CuBe3AlO5 in R3m / r2SCAN meta-GGA / K0: 209 GPa
Mg2Pd3Y in #65 / r2SCAN meta-GGA / K0: 97 GPa
YAl15N16 in Pmm2, Be on Al's site / the study of a defect (r2SCAN, against HSE06's band edges) / impurity formation energy for a Fermi level at the center of the band gap: 1.43 eV
D019 Co3Pt in P63/mmc, (10-11) surface / r2SCAN meta-GGA / E_vac − EF: 4.48 eV
CuHfLiNd3O28S4Te4 in #1 / r2SCAN+U / volumetric mass density: 4.94 g/cm3 / ΔE vs. competing phases: 20 meV per atom
Al2NiSc in #63 / r2SCAN meta-GGA / K0: 114 GPa
CuLiO2 in #12 / r2SCAN+U+rVV10 / ΔE vs. competing phases: 36 meV per atom
CI2Zr2 in #164 / r2SCAN+rVV10 / K0: 52 GPa
CuIr2KO6 in #162 / r2SCAN meta-GGA / V/N: 15.2 Å^3/atom
Mg3Sc2Sn3 in #193, (10-12) face, slab: large / r2SCAN meta-GGA / DFT-r2SCAN adsorption energy of atomic hydrogen: -0.32 eV
Os2Pr in #194, (0001) face / the study of adsorption in HSE06 (starting from r2SCAN+rVV10's structures) / HSE06 adsorption energy of N: -1.21 eV
O4Sc3 in #63, (0 2 3) face / r2SCAN meta-GGA / γ_surf: 1.29 J/m²